Simulation summary

CuO in I4/m, neutral H interstitial, 32-atom cell
functional: r2SCAN+D3(BJ)
electronic DOS in a window of about ±0.4 eV centered on the Fermi energy: 0.515 states/eV per atom

Ag4SnSe5 in I4/m, (001) surface, 5.5 Å film
functional: LDA
remark: doubtful: it includes the strain energy of another functional's geometry
specific surface energy: 0.52 J m-2

BaIr in R-3m, neutral Ba vacancy, supercell size: 28 atoms
functional: r²SCAN
remark: doubtful
electronic DOS in a window of about ±0.4 eV centered on the Fermi energy: 0.754 states/eV per atom
total spin magnetic moment of the cell: 11.98 μ_B

GeHgSe in P2$_{1}$/m, (100) surface plane, 15.7-Å-thick slab
functional: HSE06
remark: doubtful
work function Φ: 4.11 eV